Task: estimate the r²SCAN+rVV10 result for a surface Cu atom (bonded to 8 Cu, and to C of the adsorbate; 0.1 Å above the adsorbate-free surface's top heavy atom; one of 2 alike) beside the adsorbed product of the step AlMe3 → AlMe2* + Me* on clean (100) surface of copper (θ = 0.99 nm⁻²) (remark: the product may have lower forms).
Answer: smallest bonded Cu–Cu distance 2.45 Å, longest Cu–Cu bond length 2.56 Å and Cu(surface)-C(adsorbate) bond distance 2.16 Å